Computed values

Compound & Space group & Theory & Result \\
\hline
ZrFe$_2$Zn$_{20}$ & #227 & r²SCAN & site moments (Zr) -0.21 μB; site moments (Fe) 1.98 μB \\
BiSe$_2$ & #1 & r2SCAN+SOC & valence spin splitting 83 meV; conduction spin splitting 650 meV \\
Ga$_2$CrNpO$_8$ & #65 & r²SCAN & formation energy -2.34 eV per atom \\
V$_4$C & #141 & r²SCAN & resistivity times mean free path along worst axis 35.3 ×10⁻¹⁶ Ω m² \\
LuAu4 & I4/m & r²SCAN & field gradient Vzz (Lu) -4.30 ×10²¹ V/m²; field gradient's asymmetry (Lu) 0.00; quadrupole coupling size (Lu) 363 MHz; highest NQR line (Lu) 77.8 MHz \\
RbLuO2 & P63/mmc & r²SCAN & electron mass (in the ab plane) 0.55 m_e; electron mass (along c) 0.66 m_e \\
La4As2PSe & P2/m & r2SCAN+rVV10 & elastic constant (C46) 21.1 GPa \\
MgPd2In & P4/mmm & r²SCAN & reflectance (450 nm) 38 %; reflectance (550 nm) 53 %; reflectance (633 nm) 70 %; reflectance (650 nm) 73 % \\